- the reaction Cu(hfac)* → Cu(CF3C(O)CC(CF3)O)* + H* on Al/Cu-terminated η2-CuAl(001) (axes b < c < a), hfac: hexafluoroacetylacetonate: rev-vdW-DF2 (remark: this method puts whole depositions too far uphill) reaction energy with each species adsorbed separately 1.02 eV
- clean Pd(111), N atom (in H3N2; bonded to 2 H and N, and to Pd of the surface) of the adsorbed product of the step N2H4 → NHNH2* + H* (N2H4 dissociates at a bond to H), surface concentration Γ = 0.95 nm⁻²: r2SCAN+rVV10 (remark: the product may have lower forms) nitrogen–hydrogen bond length 1.02 angstrom, r(N-N) 1.41 angstrom, bond length between adsorbate N and surface Pd 2.12 angstrom, vertical distance above the highest heavy atom of the adsorbate-free surface 2.1 angstrom
- sapphire (Al2O3), Re substitutional on Al (ReAl), ground-state structure at each charge state q: r2SCAN meta-GGA (remark: the supercell may bias an open shell's anisotropy; not checked against measurements) algebraically smallest eigenvalue of Pij, the elastic dipole tensor, in the +1 charge state with EF at the valence-band edge (positive if the crystal expands) 10.7 eV, P2 (principal elastic dipole components ordered P1 ≤ P2 ≤ P3, positive = expansive), q = +1, EF = E_VBM 10.7 eV, highest principal component of the elastic dipole tensor, P_max (charge state +1, Fermi level at the valence band maximum, positive for expansion of the host) 17.5 eV
- [Zr(C8H4O4)(OH)2(H2O)3]⁰(aq), capped octahedral, singlet, ligand bound by 2 carboxyl O; ligand, in any protonation state: phthalate: B3LYP-D4/C-PCM with 12 explicit outer waters mean Zr–O_carboxyl distance 2.199 angstrom, Zr–O(H) bond length (avg.) 2.034 angstrom, mean Zr–O(aqua) distance 2.278 angstrom, nHB donated to outer-shell waters 6, number of HOH···solute hydrogen bonds from the outer waters 7
- reaction Mo(N(CH3)2)4* → Mo(N(CH3)2)3* + N(CH3)2* on Mo(110) precovered with 5.7 CH3 per nm², slab cell with a surface area of 1.75 nm²: RPBE//rev-vdW-DF2 transition-state energy relative to that on the clean surface, both referenced to the gas phase 4.69 eV
- thermal ALD-Ir on Ir(211) (precursor: Ir(MeCp)(chd), reactant: O2), doses: 10 Pa for 2 s then 100 Pa for 10 s, with 5 s purges, chd: 1,3-cyclohexadiene: a mean-field microkinetic model on r2SCAN+rVV10//rev-vdW-DF2 (worse than guessing on published processes) (remark: this model missed its lab check; every site acts as a step edge in the model; the precursor already loosens a ligand as it lands; the model has no sink for the precursor's carbon, so any that stays limits growth; crowding rests on a rough rule; no growth of Ir, with solid C favoured; that may be false, as this functional puts deposition too far uphill; not yet steady; a gap in growth may be false, as a full layer can jam in the model) net Ir GPC at 100 °C 0.019 atoms/nm²
- V_O in amorphous In-La-O (In:La = 5:1 at. ratio), EF at the CBM, referenced to ½O2: r2SCAN meta-GGA (remark: a learned potential made the glass; not checked against measurements) site-to-site standard deviation of the formation energy in charge state +2 0.52 eV
- reduced-density amorphous InGaZnO4 (ρ = 5.24 g cm⁻³), O atom (bonded to 2 In and 1 Ga; 3.69 Å from the defect) at an O vacancy with one H 2.1 Å away (charge -1; as H on metal; the missing O was bonded to 2 Ga and 1 Zn; the metals nearest to the vacant site are Ga at 1.4 Å, Ga at 1.4 Å, Zn at 1.9 Å, Ga at 3.8 Å and In at 3.8 Å): r2SCAN meta-GGA (remark: such values missed their lab check; a learned potential made the glass; metals trap two of the electrons, and in HSE06 such forms are almost never as stable as charge +1) ¹⁷O quadrupole coupling constant (C_Q) 5.25 MHz, quadrupolar asymmetry 0.20